Calculated properties

Formula  Case  Method  Remark  Electric quadrupole coupling constant C_Q of the O-17 nucleus [MHz]
amorphous InGaZnO_x (In/Ga/Zn molar ratio 1/4/1)  O atom (bonded to 2 Ga and 2 Zn; 2.94 Å from the defect) at interstitial H (charge +1; as a hydroxyl; nearest metals Zn at 2.4 Å, In at 2.7 Å, In at 2.8 Å, Zn at 2.9 Å and Ga at 3.2 Å)  HSE06 on r²SCAN geometries  such values missed their lab check; a learned potential made the glass  -3.60